r2SCAN+rVV10 gives C8H6N2O2S4 (P-1, No. 2) a harmonic average of the effective mass of holes over crystal directions of 0.764 m0.

HSE06+D3 predicts that CB4Cl6O (R3m) (+4.5% shear strain between [0001] and [11-20]) (remark: doubtful) has a harmonic average of the effective mass of holes over crystal directions of 4.213 m0.